transition state 3 in the aqueous-phase Ga–Sb scission of the GaSb model cluster Ga(OH)2(H2O)-SbH2 by H3PO4 (3 further explicit waters, etchant at 1 mol/L, a path on which the metal first binds the new group; at this point: Ga-Sb breaks) was studied in ωB97M-V/SMD//B3LYP-D4 (remark: the vibrations don't confirm a saddle), where its Ga-Sb Wiberg bond order (bond to the leaving group) equals 0.26.